First-principles data

## Ga12K11CsH12 (space group C2/m), middle pair
HSE06 hybrid DFT results
remark: doubtful
theoretical electronic gap between occupied and empty levels: 0.075 eV

## hexagonal WSi2 (space group P6222), V substituting for Si, 1 in 18
HSE06 hybrid DFT results
remark: doubtful: the moment doesn't fit the electron count, so bands are partly filled on this k-mesh
theoretical electronic gap between occupied and empty levels: 0.000 eV
net spin magnetization integrated over the cell: 1.75 μB
highest spin moment of any atom: 1.707 μB

## Al2Ru (space group Fddd), Mn(Ru) defect, 25% Mn
HSE06 hybrid DFT results
remark: doubtful: the moment doesn't fit the electron count, so bands are partly filled on this k-mesh
theoretical electronic gap between occupied and empty levels: 0.000 eV
net spin magnetization integrated over the cell: 1.333 μB
highest spin moment of any atom: 3.139 μB

## Hg2SeTe (space group P-4m2), Cl(Te) defect, 25% Cl
HSE06 hybrid DFT results
theoretical electronic gap between occupied and empty levels: 0.000 eV

## IrSr3O6 (space group P21/c), V(O) (q = 0) defect (site 3 of 3), 40-atom cell
HSE12 results
remark: not the ground state
theoretical electronic gap between occupied and empty levels: 0.780 eV
net spin magnetization integrated over the cell: 10 μB
highest spin moment of any atom: 1.525 μB

## Tl5Te2Br (space group I4/mcm), V(Tl) (q = 0) defect (6-fold site), 32-atom cell
DFT (PBEsol) results
theoretical electronic gap between occupied and empty levels: 0.000 eV
theoretical largest E_g near the Fermi energy: 0.337 eV

## Ga7P3As2Sb2 (space group Cm), V(P) (q = 0) defect (site 2 of 3), 42-atom cell
HISS results
remark: doubtful: the moment doesn't fit the electron count, so bands are partly filled on this k-mesh
theoretical electronic gap between occupied and empty levels: 0.000 eV
net spin magnetization integrated over the cell: 1.503 μB
highest spin moment of any atom: 0.085 μB

## In7P5Sb2 (space group Cm), Ga(In) defect (site 6 of 7), 1 in 21
HSE06 hybrid DFT results
theoretical electronic gap between occupied and empty levels: 0.000 eV